Computed values

Crystal	Symmetry	Theory	Remark	Result
orthorhombic NiSeS	Pmn21	DFT (r2SCAN)	-	calculated band gap 0.36 eV
elpasolite Cs2KCrF6	-	hybrid DFT (HSE06)	-	narrowing of the HSE06 gap on aligning the spins 0.04 eV; HSE06 gap with parallel spins 5.95 eV
cubic Mg2CrO4	Fd-3m	r2SCAN+U	-	density 3.84 g/cm³; energy above competing phases 80 meV/atom
hexagonal GdNi3B2	P6/mmm	DFT (r2SCAN)	-	largest atomic moment 7.12 μB; magnetisation 1.36 T; size of the spin polarisation at Fermi level 32 %; lead of parallel spins over the best other order 17 meV per magnetic atom
hexagonal TlMo3Se3	P63/m	DFT (r2SCAN)	-	formation energy -0.59 eV per atom
trigonal Rb2NiCl6	P-3m1	r2SCAN+rVV10	-	calculated band gap 0.78 eV
hexagonal TiV2B4C	P63/mmc	DFT (r2SCAN)	-	net magnetic moment 0.00 μB per atom
NbVCl4F2	C2/m	r2SCAN+U	-	energy above competing phases -16 meV/atom
ScPt2	Fd-3m	DFT (r2SCAN)	-	shear modulus 85 GPa; Young's modulus 222 GPa
trigonal BaMnON	P31	r2SCAN+rVV10	-	largest atomic moment 3.08 μB; magnetisation 0.00 T; lead of parallel spins over the best other order -24 meV per magnetic atom
monoclinic K2Ag2GeSe4	C2/c	DFT (r2SCAN)	-	volume 27.9 Å³ per atom
tetragonal lanthanum diiodide	I4/mmm	r2SCAN+rVV10	-	density 6.01 g/cm³; cohesive energy 4.02 eV/atom; states at Fermi level 0.377 per eV per atom
hexagonal NaGdPt6B2	P6/mmm	DFT (r2SCAN)	-	bulk modulus 184 GPa
monoclinic BaFe(CO3)2	C2/m	r2SCAN+U	-	net magnetic moment 0.00 μB per atom
cubic PrZn2	Fd-3m	DFT-PBE	4f moments left out	net magnetic moment 0.00 μB per atom
cubic TiVF6	Fm-3m	DFT-PBE	-	largest atomic moment 1.86 μB; magnetisation 0.00 T; lead of parallel spins over the best other order -13 meV per magnetic atom